crystal & symmetry & theory & result \\
\hline
YHf$_{2}$F$_{11}$ & No. 72 & r²SCAN & first-neighbor distance r(Hf–F) 2.03 Å; first-neighbor distance r(Y–F) 2.27 Å \\
Co$_{19}$Si$_{8}$B$_{4}$ & No. 5 & r²SCAN & closest B–B contact distance 2.08 Å; first-neighbor distance r(Co–B) 2.11 Å; first-neighbor distance r(Co–Si) 2.20 Å \\
La$_{2}$MgZn$_{4}$Si$_{3}$ & No. 115 & r²SCAN & first-neighbor distance r(Zn–Si) 2.43 Å; first-neighbor distance r(Mg–Zn) 2.60 Å; first-neighbor distance r(La–Si) 3.22 Å \\
Y$_{4}$CTe$_{2}$S & No. 10 & r²SCAN & first-neighbor distance r(Y–C) 2.52 Å; first-neighbor distance r(Y–S) 2.76 Å; first-neighbor distance r(Y–Te) 3.02 Å \\
TaNi$_{2}$Pt & No. 63 & r²SCAN & first-neighbor distance r(Ta–Ni) 2.54 Å; first-neighbor distance r(Ni–Pt) 2.58 Å \\
Rb$_{2}$USCl$_{5}$ & No. 107 & r2SCAN+U & first-neighbor distance r(U–S) 2.40 Å; first-neighbor distance r(U–Cl) 2.60 Å; first-neighbor distance r(Rb–Cl) 3.66 Å \\
Mn2Pd3Al & P2/m & r²SCAN & first-neighbor distance r(Pd–Al) 2.60 Å; first-neighbor distance r(Mn–Pd) 2.67 Å \\
Zr3Au2Zn4 & C2/m & r²SCAN & closest Zn–Zn contact distance 2.54 Å; first-neighbor distance r(Au–Zn) 2.62 Å; first-neighbor distance r(Zr–Zn) 2.92 Å \\
WMnIr$_{2}$ & No. 139 & r²SCAN & first-neighbor distance r(Mn–Ir) 2.71 Å; first-neighbor distance r(W–Ir) 2.71 Å \\
NiAuF$_{5}$ & No. 15 & r2SCAN+U & first-neighbor distance r(Au–F) 1.93 Å; first-neighbor distance r(Ni–F) 1.98 Å \\
Ba$_{2}$SiAs$_{3}$ & No. 64 & r2SCAN+rVV10 & first-neighbor distance r(Si–As) 2.29 Å; first-neighbor distance r(Ba–As) 3.27 Å \\
Fe$_{5}$Pd$_{6}$Pt & No. 71 & r²SCAN & first-neighbor distance r(Fe–Pd) 2.62 Å; first-neighbor distance r(Fe–Pt) 2.70 Å \\
CeAm$_{3}$O$_{8}$ & No. 166 & r²SCAN & first-neighbor distance r(Am–O) 2.31 Å; first-neighbor distance r(Ce–O) 2.34 Å \\
K$_{2}$CdI$_{4}$ & No. 11 & r2SCAN+rVV10 & first-neighbor distance r(Cd–I) 2.77 Å; first-neighbor distance r(K–I) 3.50 Å \\
LaCuSnSe$_{3}$ & No. 11 & r2SCAN+rVV10 & first-neighbor distance r(Cu–Se) 2.46 Å; first-neighbor distance r(Sn–Se) 2.80 Å; first-neighbor distance r(La–Se) 3.06 Å \\
CuGa$_{2}$O$_{4}$ & No. 91 & r²SCAN & first-neighbor distance r(Ga–O) 1.84 Å; first-neighbor distance r(Cu–O) 1.97 Å \\
HfRhGa$_{4}$ & No. 63 & r²SCAN & first-neighbor distance r(Rh–Ga) 2.42 Å; closest Ga–Ga contact distance 2.63 Å; first-neighbor distance r(Hf–Ga) 2.72 Å \\
AuSe & No. 87 & r2SCAN+rVV10 & first-neighbor distance r(Au–Se) 2.49 Å \\
KPaO$_{2}$Se & No. 99 & r²SCAN & first-neighbor distance r(Pa–O) 2.16 Å; first-neighbor distance r(Pa–Se) 2.81 Å; first-neighbor distance r(K–O) 2.97 Å \\
Cu$_{2}$Ga & No. 62 & r²SCAN & first-neighbor distance r(Cu–Ga) 2.54 Å \\
IrSi$_{4}$P$_{4}$ & No. 1 & r²SCAN & first-neighbor distance r(Si–P) 2.23 Å; first-neighbor distance r(Ir–Si) 2.35 Å \\
LiAlTeSe & No. 9 & r2SCAN+rVV10 & first-neighbor distance r(Al–Se) 2.40 Å; first-neighbor distance r(Li–Se) 2.55 Å; first-neighbor distance r(Al–Te) 2.61 Å \\
Y6BiAs3Se2 & C2/m & r2SCAN+rVV10 & first-neighbor distance r(Y–As) 2.83 Å; first-neighbor distance r(Y–Se) 2.94 Å; first-neighbor distance r(Y–Bi) 3.04 Å \\
La$_{2}$CuPtO$_{6}$ & No. 14 & r2SCAN+U & first-neighbor distance r(Cu–O) 1.95 Å; first-neighbor distance r(Pt–O) 2.03 Å; first-neighbor distance r(La–O) 2.42 Å \\